Q: What does LDA (VWN) give for Al4AgPd [P4/mmm, #123] (on the lattice of PdCuAl4)?
A: The mean density of states in a window of roughly ±0.2 eV centred on EF is 0.320 states/eV per atom.

Q: What does DFT-PBEsol give for InSbSTe2 [R3m, #160]?
A: The mean density of states in a window of roughly ±0.2 eV centred on EF is 0.540 states/eV per atom.

Q: What does DFT (LDA) give for a 2D sheet of TaSe2 (on the lattice of VSe2)?
A: The mean density of states in a window of roughly ±0.2 eV centred on EF is 0.564 states/eV per atom.

Q: What does DFT (r2SCAN) give for ZnCdMg2S4 [P4/mmm, #123] (remark: doubtful)?
A: The mean density of states in a window of roughly ±0.2 eV centred on EF is 0.018 states/eV per atom.

Task: estimate the WC result for PtIrSi2 [Pmn21] (+2% biaxial strain in the (001) plane).
Answer: mean density of states in a window of roughly ±0.2 eV centred on EF 0.137 states/eV per atom

Task: estimate the DFT-PBEsol result for GaAl2 [I4/mmm] (remark: doubtful: the k-mesh, or the interpolation on it, may be too coarse).
Answer: mean density of states in a window of roughly ±0.2 eV centred on EF 0.346 states/eV per atom and avg. Fermi velocity vF 13.36 10⁵ m/s

Q: What does DFT-PBEsol give for GaMg6Sb [Pmm2, #25]?
A: The mean density of states in a window of roughly ±0.2 eV centred on EF is 0.415 states/eV per atom.

Q: What does DFT-PBEsol give for MnHgSe2 [R3m] (remark: not the ground state; doubtful)?
A: The mean density of states in a window of roughly ±0.2 eV centred on EF is 0.043 states/eV per atom and the near-EF spin polarization is 40.38 %.